DFT results

TiTaAl2 [Pmmm, #47], under 6 GPa
functional: WC
computed energy band gap: 0.0 eV

B2PSb [R3m, #160], under 8 GPa
functional: r2SCAN+D3(BJ)
mean atomic volume: 14 Å3/atom

K2TiMoO6 [Amm2, #38]
functional: PBE
mh* (harmonic average over directions): 1.802 m₀

Hg4S2SeTe [P3m1, #156], P3m1 ordering, 30% unlike pairs
functional: Stillinger-Weber (force field)
total energy with respect to the P3m1 configuration with 40% unlike-atom pairs: -0.067 meV per atom

BeCl2 [Fm-3m]
functional: LDA
remark: doubtful: it includes the strain energy of another functional's geometry
total-energy difference E − E_Ibam: 982.1 meV per atom

Ga2Al2GeO8 [C2/m, #12]
functional: PBE
remark: doubtful: it includes the strain energy of another functional's geometry
formation energy per atom: -2.2 eV/atom

SnGe3Se2Te2 [Pm, #6]
functional: LDA
computed energy band gap: 0.0 eV

Al2PAs [P3m1]
functional: PET-OMat-S (machine-learned potential)
mean atomic volume: 22 Å3/atom